First-principles data

formula; space group; case; functional; remark; result
TiSn2Pt2Se10; C2/m, monoclinic; at a pressure of 3 GPa; OFR2; -; average DOS within approximately ±0.4 eV of the Fermi level 0.199 states/eV per atom
Ba6Bi3N2; I4/mmm, tetragonal; +2% [110] uniaxial strain, lateral dimensions fixed; HISS; doubtful: it relaxed to a cell whose proportions differ from the given one's by over 8%; "average DOS within approximately ±0.4 eV of the Fermi level 0.482 states/eV per atom; E_strain 2.462 meV atom⁻¹; uniaxial stress (tension positive) 1.062 GPa"
Pd5PtSn8; P2/m, monoclinic; [001]–[010] shear strain: +3.6%; optB88-vdW; -; average DOS within approximately ±0.4 eV of the Fermi level 0.369 states/eV per atom
HfTaTeSSe2; C2/m, monoclinic; -; TM; -; average DOS within approximately ±0.4 eV of the Fermi level 0.396 states/eV per atom
Pt4NiAg; P4/mmm, tetragonal; FM; BEEF-vdW; -; "average DOS within approximately ±0.4 eV of the Fermi level 1.151 states/eV per atom; spin polarisation near the Fermi level -18.40 %; largest local magnetic moment (spin contribution) 0.818 μB"
MgScAu4Zn2; R3m, rhombohedral; ordered R3m structure with 50% unlike-atom pairs; GGA-PBEsol; -; "average DOS within approximately ±0.4 eV of the Fermi level 0.379 states/eV per atom; energy difference ΔE with respect to the R-3m arrangement having 100% dissimilar-atom pairs 32.95 meV atom⁻¹"
CaAgF4; I4/mcm; -; optB88-vdW; -; average DOS within approximately ±0.4 eV of the Fermi level 0.446 states/eV per atom
Pu2C3-type Y2C3; -; -; r²SCAN; -; average DOS within approximately ±0.4 eV of the Fermi level 0.337 states/eV per atom
Ti2ZrMoSe8; C2/m, monoclinic; under biaxial strain of +3% in the (100) plane; rVV10; -; "average DOS within approximately ±0.4 eV of the Fermi level 0.448 states/eV per atom; spin polarisation near the Fermi level 34.40 %; largest local magnetic moment (spin contribution) 1.466 μB; E_strain 11.64 meV atom⁻¹; mean in-plane stress σ_∥ (positive = tensile) 2.686 GPa"
Sc8Ru6CoRh; Cmmm, orthorhombic; +4.5% [010] uniaxial strain, lateral dimensions fixed; r²SCAN; -; "average DOS within approximately ±0.4 eV of the Fermi level 0.739 states/eV per atom; E_strain 23.94 meV atom⁻¹; uniaxial stress (tension positive) 10.26 GPa"
PbSnCuSe3; P21/m, monoclinic; -; HSE; -; average DOS within approximately ±0.4 eV of the Fermi level 0.293 states/eV per atom
Hf2TiIrO8; C2/m, monoclinic; -4.5% biaxial strain in (001), no Poisson relaxation; r²SCAN; -; "average DOS within approximately ±0.4 eV of the Fermi level 0.234 states/eV per atom; spin polarisation near the Fermi level -71.10 %; largest local magnetic moment (spin contribution) 0.632 μB; E_strain 84.77 meV atom⁻¹; mean in-plane stress σ_∥ (positive = tensile) -25.64 GPa"
NaRhAs; P213; -; WC; -; average DOS within approximately ±0.4 eV of the Fermi level 0.620 states/eV per atom
VMoB2; Pm, monoclinic; -; GAM; -; average DOS within approximately ±0.4 eV of the Fermi level 0.453 states/eV per atom
Au5Al2; C2/c; -; WC; -; average DOS within approximately ±0.4 eV of the Fermi level 0.271 states/eV per atom
Rh2ZnNiBi8; I4/mmm; -; DFT-LDA; -; average DOS within approximately ±0.4 eV of the Fermi level 0.387 states/eV per atom
CuNiAl12; R-3, rhombohedral; -1.5% [11-20] uniaxial strain; DFT-LDA; -; average DOS within approximately ±0.4 eV of the Fermi level 0.394 states/eV per atom
TaV2Nb2Si10; I4/mmm; at 7.5 GPa; DFT-LDA; -; average DOS within approximately ±0.4 eV of the Fermi level 0.372 states/eV per atom
NbVTi4Si2C8; Pm, monoclinic; -; HSEsol; -; average DOS within approximately ±0.4 eV of the Fermi level 0.226 states/eV per atom
In8As3Sb5; C222; -2.4% uniaxial strain along [100], other dimensions held; r²SCAN; -; "average DOS within approximately ±0.4 eV of the Fermi level 0.396 states/eV per atom; uniaxial stress (tension positive) -2.207 GPa"
TiVRh; P2/c, monoclinic; at a pressure of 5 GPa; optB88-vdW; -; average DOS within approximately ±0.4 eV of the Fermi level 1.020 states/eV per atom
Ag3Au3In2; C2, monoclinic; under biaxial strain of +1% in the (001) plane; GGA-PBEsol; doubtful; "average DOS within approximately ±0.4 eV of the Fermi level 0.318 states/eV per atom; E_strain 1.195 meV atom⁻¹"
Ta2MoWN2; P21/m, monoclinic; -; r²SCAN; -; average DOS within approximately ±0.4 eV of the Fermi level 0.253 states/eV per atom
SnAu2H8; P-1; -; r2SCAN+rVV10; doubtful: the average over energy may be far from the value at the Fermi level itself, and can even change the other way; average DOS within approximately ±0.4 eV of the Fermi level 0.036 states/eV per atom